{"formula": "gaseous Ga(CH2Ph)Cl2", "case": "name: (benzyl)dichlorogallium", "xc": "G0W0@ωB97X-D3(BJ)//ωB97X-D3(BJ)", "remark": "not checked against measurements", "binding energy of the occupied level numbered 2 from the HOMO, degenerate sets counted once [eV]": 9.5, "binding energy of the occupied level numbered 3 from the HOMO, degenerate sets counted once [eV]": 11.3, "binding energy of the occupied level numbered 4 from the HOMO, degenerate sets counted once [eV]": 11.6, "binding energy of the occupied level numbered 5 from the HOMO, degenerate sets counted once [eV]": 12.1, "binding energy of the occupied level numbered 6 from the HOMO, degenerate sets counted once [eV]": 12.4, "binding energy of the occupied level numbered 7 from the HOMO, degenerate sets counted once [eV]": 12.4}
{"formula": "gaseous InH2(OH)", "case": "name: dihydrido(hydroxo)indium", "xc": "G0W0@ωB97X-D3(BJ)//ωB97X-D3(BJ)", "remark": "not checked against measurements", "binding energy of the occupied level numbered 2 from the HOMO, degenerate sets counted once [eV]": 11.0, "binding energy of the occupied level numbered 3 from the HOMO, degenerate sets counted once [eV]": 11.5, "binding energy of the occupied level numbered 4 from the HOMO, degenerate sets counted once [eV]": 13.9, "binding energy of the occupied level numbered 5 from the HOMO, degenerate sets counted once [eV]": 15.9, "binding energy of the occupied level numbered 6 from the HOMO, degenerate sets counted once [eV]": 24.9, "binding energy of the occupied level numbered 7 from the HOMO, degenerate sets counted once [eV]": 29.7}
{"formula": "gaseous ZnO", "case": "name: zinc monoxide", "xc": "G0W0@ωB97X-D3(BJ)//ωB97X-D3(BJ)", "remark": "not checked against measurements; spin-contaminated", "binding energy of the occupied level numbered 2 from the HOMO, degenerate sets counted once [eV]": 10.8, "binding energy of the occupied level numbered 3 from the HOMO, degenerate sets counted once [eV]": 11.5, "binding energy of the occupied level numbered 4 from the HOMO, degenerate sets counted once [eV]": 12.3, "binding energy of the occupied level numbered 5 from the HOMO, degenerate sets counted once [eV]": 13.3, "binding energy of the occupied level numbered 6 from the HOMO, degenerate sets counted once [eV]": 18.0, "binding energy of the occupied level numbered 7 from the HOMO, degenerate sets counted once [eV]": 18.1}
{"formula": "gaseous TeCl(NEtMe)", "case": "name: chloro(ethylmethylamido)tellurium", "xc": "G0W0@ωB97X-D3(BJ)//ωB97X-D3(BJ)", "remark": "not checked against measurements", "binding energy of the occupied level numbered 2 from the HOMO, degenerate sets counted once [eV]": 9.2, "binding energy of the occupied level numbered 3 from the HOMO, degenerate sets counted once [eV]": 11.0, "binding energy of the occupied level numbered 4 from the HOMO, degenerate sets counted once [eV]": 11.6, "binding energy of the occupied level numbered 5 from the HOMO, degenerate sets counted once [eV]": 12.1, "binding energy of the occupied level numbered 6 from the HOMO, degenerate sets counted once [eV]": 12.7, "binding energy of the occupied level numbered 7 from the HOMO, degenerate sets counted once [eV]": 13.1}
{"formula": "gaseous Li(allyl)", "case": "name: (allyl)lithium", "xc": "G0W0@ωB97X-D3(BJ)//ωB97X-D3(BJ)", "remark": "not checked against measurements", "binding energy of the occupied level numbered 2 from the HOMO, degenerate sets counted once [eV]": 10.7, "binding energy of the occupied level numbered 3 from the HOMO, degenerate sets counted once [eV]": 12.2, "binding energy of the occupied level numbered 4 from the HOMO, degenerate sets counted once [eV]": 12.7, "binding energy of the occupied level numbered 5 from the HOMO, degenerate sets counted once [eV]": 14.0, "binding energy of the occupied level numbered 6 from the HOMO, degenerate sets counted once [eV]": 15.4, "binding energy of the occupied level numbered 7 from the HOMO, degenerate sets counted once [eV]": 17.8}
{"formula": "gaseous SrCl2", "case": "name: strontium dichloride", "xc": "G0W0@ωB97X-D3(BJ)//ωB97X-D3(BJ)", "remark": "not checked against measurements", "binding energy of the occupied level numbered 2 from the HOMO, degenerate sets counted once [eV]": 10.9, "binding energy of the occupied level numbered 3 from the HOMO, degenerate sets counted once [eV]": 11.7, "binding energy of the occupied level numbered 4 from the HOMO, degenerate sets counted once [eV]": 22.9}
{"formula": "gaseous GaMe2(O2CH)", "case": "name: (formato)dimethylgallium", "xc": "G0W0@ωB97X-D3(BJ)//ωB97X-D3(BJ)", "remark": "not checked against measurements", "binding energy of the occupied level numbered 2 from the HOMO, degenerate sets counted once [eV]": 11.3, "binding energy of the occupied level numbered 3 from the HOMO, degenerate sets counted once [eV]": 11.7, "binding energy of the occupied level numbered 4 from the HOMO, degenerate sets counted once [eV]": 14.1, "binding energy of the occupied level numbered 5 from the HOMO, degenerate sets counted once [eV]": 14.4, "binding energy of the occupied level numbered 6 from the HOMO, degenerate sets counted once [eV]": 15.6, "binding energy of the occupied level numbered 7 from the HOMO, degenerate sets counted once [eV]": 16.4}
{"formula": "gaseous AlMe2(NSi2H6)", "case": "name: (disilylamido)dimethylaluminium", "xc": "G0W0@ωB97X-D3(BJ)//ωB97X-D3(BJ)", "remark": "not checked against measurements", "binding energy of the occupied level numbered 2 from the HOMO, degenerate sets counted once [eV]": 10.4, "binding energy of the occupied level numbered 3 from the HOMO, degenerate sets counted once [eV]": 11.3, "binding energy of the occupied level numbered 4 from the HOMO, degenerate sets counted once [eV]": 11.9, "binding energy of the occupied level numbered 5 from the HOMO, degenerate sets counted once [eV]": 12.4, "binding energy of the occupied level numbered 6 from the HOMO, degenerate sets counted once [eV]": 12.6, "binding energy of the occupied level numbered 7 from the HOMO, degenerate sets counted once [eV]": 13.2}
{"formula": "gaseous Mg(OH)(dmap)", "case": "name: (1-dimethylamino-2-propoxo)(hydroxo)magnesium", "xc": "G0W0@ωB97X-D3(BJ)//ωB97X-D3(BJ)", "remark": "not checked against measurements", "binding energy of the occupied level numbered 2 from the HOMO, degenerate sets counted once [eV]": 9.4, "binding energy of the occupied level numbered 3 from the HOMO, degenerate sets counted once [eV]": 10.3, "binding energy of the occupied level numbered 4 from the HOMO, degenerate sets counted once [eV]": 10.7, "binding energy of the occupied level numbered 5 from the HOMO, degenerate sets counted once [eV]": 12.5, "binding energy of the occupied level numbered 6 from the HOMO, degenerate sets counted once [eV]": 12.7, "binding energy of the occupied level numbered 7 from the HOMO, degenerate sets counted once [eV]": 12.9}
{"formula": "gaseous TeEtCl", "case": "name: chloro(ethyl)tellurium", "xc": "G0W0@ωB97X-D3(BJ)//ωB97X-D3(BJ)", "remark": "not checked against measurements", "binding energy of the occupied level numbered 2 from the HOMO, degenerate sets counted once [eV]": 10.5, "binding energy of the occupied level numbered 3 from the HOMO, degenerate sets counted once [eV]": 12.0, "binding energy of the occupied level numbered 4 from the HOMO, degenerate sets counted once [eV]": 12.7, "binding energy of the occupied level numbered 5 from the HOMO, degenerate sets counted once [eV]": 13.4, "binding energy of the occupied level numbered 6 from the HOMO, degenerate sets counted once [eV]": 13.8, "binding energy of the occupied level numbered 7 from the HOMO, degenerate sets counted once [eV]": 15.0}
{"formula": "gaseous SnH2(AsH3)", "case": "name: (arsine)dihydridotin", "xc": "G0W0@ωB97X-D3(BJ)//ωB97X-D3(BJ)", "remark": "not checked against measurements", "binding energy of the occupied level numbered 2 from the HOMO, degenerate sets counted once [eV]": 10.2, "binding energy of the occupied level numbered 3 from the HOMO, degenerate sets counted once [eV]": 11.0, "binding energy of the occupied level numbered 4 from the HOMO, degenerate sets counted once [eV]": 14.2, "binding energy of the occupied level numbered 5 from the HOMO, degenerate sets counted once [eV]": 15.4, "binding energy of the occupied level numbered 6 from the HOMO, degenerate sets counted once [eV]": 21.8}
{"formula": "gaseous InMe2(iBu)", "case": "name: isobutyldimethylindium", "xc": "G0W0@ωB97X-D3(BJ)//ωB97X-D3(BJ)", "remark": "not checked against measurements", "binding energy of the occupied level numbered 2 from the HOMO, degenerate sets counted once [eV]": 9.1, "binding energy of the occupied level numbered 3 from the HOMO, degenerate sets counted once [eV]": 11.6, "binding energy of the occupied level numbered 4 from the HOMO, degenerate sets counted once [eV]": 12.1, "binding energy of the occupied level numbered 5 from the HOMO, degenerate sets counted once [eV]": 12.7, "binding energy of the occupied level numbered 6 from the HOMO, degenerate sets counted once [eV]": 12.9, "binding energy of the occupied level numbered 7 from the HOMO, degenerate sets counted once [eV]": 13.5}